Compound & Symmetry & Case & Theory & Remark & Activation energy of diffusion at a fixed vacancy concentration [eV] \\
\hline
AuAl$_2$ & Fm-3m & Sb diffusion via vacancies, on Al's site, paired with a vacancy of Al & r²SCAN & this method missed its lab check & 0.76 \\
TaN & P-6m2 & Ca diffusion via vacancies, on Ta's site, paired with a vacancy of Ta & optB86b-vdW on r²SCAN geometries & the same calculation in r2SCAN missed its lab check; a structure wasn't relaxed in its final electronic state & 2.94 \\
MoN & Pnma & Ge diffusion via vacancies, on Mo's site, paired with a vacancy of Mo, axes b < c < a & PBEsol on r²SCAN geometries & the same calculation in r2SCAN missed its lab check; the perfect host can distort, which makes this less sure; a structure wasn't relaxed in its final electronic state & 2.26 \\
TaC & Fm-3m & Ca diffusion via vacancies, on Ta's site, paired with a vacancy of Ta & RPBE on r²SCAN geometries & the same calculation in r2SCAN missed its lab check; a saddle isn't fully relaxed & 5.38 \\
Nb$_4$N$_3$ & I4/mmm & Mg diffusion via vacancies, on Nb's site, paired with a vacancy of Nb & PBEsol on r²SCAN geometries & the same calculation in r2SCAN missed its lab check & 3.43 \\
ScAl & Pm-3m & Sn diffusion via vacancies, starting from Sn on Sc's site and a vacancy of Sc, whose lowest pair has Sn moved to Al's site & optB86b-vdW on r²SCAN geometries & the same calculation in r2SCAN missed its lab check; the whole cell distorts, so it may depend on the cell's size; may not be converged with the cell's size; an upper bound & 0.91 \\
RuTi & Pm-3m & Re diffusion via vacancies, on Ti's site, paired with a vacancy of Ti & r²SCAN & this method missed its lab check; may not be converged with the cell's size & 3.35 \\
NbN & P-6m2 & Sb diffusion via vacancies, on Nb's site, paired with a vacancy of Nb & PBEsol on r²SCAN geometries & the same calculation in r2SCAN missed its lab check & 2.78 \\